LiPt2 (No. 227) was studied in r2SCAN, where its net magnetic moment equals 0.00 μB per atom.

BaGe5 (No. 191) was studied in PBEsol, where its net magnetic moment equals 0.00 μB per atom.

Within r2SCAN, RhPb (P63/mmc) is found to have a net magnetic moment of 0.00 μB per atom.

RbNbOBr4 (C2) was studied in r²SCAN+rVV10, where its net magnetic moment equals 0.00 μB per atom.

YRh (No. 62) was studied in r2SCAN, where its net magnetic moment equals 0.00 μB per atom.

ThIrAl (No. 189) was studied in r2SCAN, where its net magnetic moment equals 0.00 μB per atom.

LuSBr (No. 59) was studied in r²SCAN+D4, where its net magnetic moment equals 0.00 μB per atom.

Within HSE06, CaSnSe2 (R-3m) is found to have a net magnetic moment of 0.00 μB per atom.

La3Sb (No. 63) was studied in r2SCAN, where its net magnetic moment equals 0.13 μB per atom.

SrHgCd (P63/mmc) was studied in r2SCAN, where its net magnetic moment equals 0.00 μB per atom.

AgHgGaTe3 (No. 8) was studied in HSE06+D3, where its net magnetic moment equals 0.00 μB per atom.

LiNiMn2O6 (No. 146) was studied in r²SCAN+U, where its net magnetic moment equals 0.00 μB per atom.

Within r2SCAN, CaPtSi (No. 62) is found to have a net magnetic moment of 0.00 μB per atom.

benitoite-type KZnP3O9 was studied in r2SCAN, where its net magnetic moment equals 0.00 μB per atom.

Within r2SCAN, TlAs (No. 216) is found to have a net magnetic moment of 0.00 μB per atom.

Within r2SCAN, DyPaN2 (No. 166) (remark: 4f moments left out) is found to have a net magnetic moment of 0.00 μB per atom.

Rh3InN (No. 221) was studied in r2SCAN (remark: the magnetic order is undecided), where its net magnetic moment equals 0.13 μB per atom.

Within r2SCAN, BaPdO2 (No. 123) is found to have a net magnetic moment of 0.00 μB per atom.

HgTaF6 (No. 12) was studied in HSE06, where its net magnetic moment equals 0.00 μB per atom.

silicon diiodide (No. 164) was studied in r²SCAN+D4, where its net magnetic moment equals 0.00 μB per atom.

Rb4WO5 (Cm) was studied in r2SCAN, where its net magnetic moment equals 0.00 μB per atom.

Within r2SCAN, SrAgP (No. 194) is found to have a net magnetic moment of 0.00 μB per atom.

Within r2SCAN, Mg2AuAl3 (Cmcm) is found to have a net magnetic moment of 0.00 μB per atom.

orthorhombic CoTe2 (Pnnm) was studied in r²SCAN+rVV10, where its net magnetic moment equals 0.33 μB per atom.

Cs2ZnSiTe4 (No. 13) was studied in r²SCAN+rVV10, where its net magnetic moment equals 0.00 μB per atom.

NaSc4Se5 (No. 166) was studied in r²SCAN+rVV10, where its net magnetic moment equals 0.00 μB per atom.

Rb2NbVO6 (No. 20) was studied in r2SCAN, where its net magnetic moment equals 0.00 μB per atom.

Cu3Au-type ZrIr3 was studied in r2SCAN, where its net magnetic moment equals 0.00 μB per atom.

Within r2SCAN, Sn2SbTe (No. 166) is found to have a net magnetic moment of 0.00 μB per atom.

Within r2SCAN, CaTl3 (No. 221) is found to have a net magnetic moment of 0.00 μB per atom.

Cr4ZnB4 (No. 71) was studied in r2SCAN, where its net magnetic moment equals 0.00 μB per atom.

KScCr2O8 (No. 147) was studied in r2SCAN, where its net magnetic moment equals 0.00 μB per atom.